DFT results

Within r2SCAN meta-GGA, IrP2O7 (space group P-1) is found to have an electron density of states mass of 12 m_e, an effective density of conduction states at 300 K of 1e+21 per cm³, a distance to the next conduction band of its spin of 0.00 eV, a hole mass of 11 m_e, a hole density of states mass of 9.0 m_e and an effective density of valence states at 300 K of 6.8e+20 per cm³.
Within r2SCAN meta-GGA, RbLaTe2O8 (space group C2/c) is found to have an electron density of states mass of 0.65 m_e, an effective density of conduction states at 300 K of 1.3e+19 per cm³, a distance to the next conduction band of 0.94 eV, a hole mass of 6.3 m_e, a hole density of states mass of 9.7 m_e and an effective density of valence states at 300 K of 7.6e+20 per cm³.
Within r2SCAN meta-GGA, Rb2Li2PuO4 (space group No. 12) is found to have an electron density of states mass of 19 m_e, an effective density of conduction states at 300 K of 2e+21 per cm³, a distance to the next conduction band of its spin of 0.00 eV, a hole mass of 27 m_e, a hole density of states mass of 20 m_e and an effective density of valence states at 300 K of 2.2e+21 per cm³.
Ce2Th3O9 (space group No. 119) was studied in r²SCAN+U, where its electron density of states mass equals 1.2 m_e, its effective density of conduction states at 300 K equals 3.3e+19 per cm³, its distance to the next conduction band of its spin equals 0.97 eV, its distance to the conduction bottom of the other spin equals 0.16 eV, its hole density of states mass equals 20 m_e and its effective density of valence states at 300 K equals 2.3e+21 per cm³.
Fe4GeO8 (space group No. 12) was studied in r²SCAN+U, where its electron density of states mass equals 13 m_e, its effective density of conduction states at 300 K equals 1.2e+21 per cm³, its distance to the next conduction band of its spin equals 0.00 eV, its hole mass equals 5.6 m_e, its hole density of states mass equals 9.5 m_e and its effective density of valence states at 300 K equals 7.3e+20 per cm³.
Within r²SCAN+U, LaMoO4 (space group No. 125) is found to have an electron density of states mass of 1.2 m_e, an effective density of conduction states at 300 K of 3.1e+19 per cm³, a distance to the next conduction band of its spin of 1.30 eV, a hole mass of 1.4 m_e, a hole density of states mass of 1.4 m_e and an effective density of valence states at 300 K of 3.9e+19 per cm³.
Within r²SCAN+rVV10, Rb3NdTb2S6 (space group C2/m) is found to have an electron density of states mass of 1.3 m_e, an effective density of conduction states at 300 K of 3.9e+19 per cm³, a distance to the next conduction band of 0.39 eV, a hole mass of 0.89 m_e, a hole density of states mass of 1.8 m_e and an effective density of valence states at 300 K of 5.9e+19 per cm³.
Cu4O(SeO3)3 (space group No. 2) was studied in r2SCAN meta-GGA, where its electron density of states mass equals 6.2 m_e, its effective density of conduction states at 300 K equals 3.9e+20 per cm³, its distance to the next conduction band of its spin equals 0.05 eV, its hole mass equals 34 m_e, its hole density of states mass equals 11 m_e and its effective density of valence states at 300 K equals 8.9e+20 per cm³.